1. beta-chromium heminitride: DFT (PBEsol) density of states within about 0.2 eV of the Fermi level 1.015 states/eV per atom
2. tantalum(IV) carbide (space group P6₃mc): PET-OMat-S (machine-learned potential) formation energy -0.1 eV/atom [experimental value: TaC (Fm-3m): formation enthalpy -34.1 kcal/mol (298.15 K)]
3. NbS₄Se₄W₃ (space group Pm): PBE+D3(BJ) volume 19 Å³/atom
4. LiNaSe₂ (space group P3m1): LAK (remark: doubtful: it includes the strain energy of another functional's geometry) energy relative to the P63/mmc order -13.82 meV/atom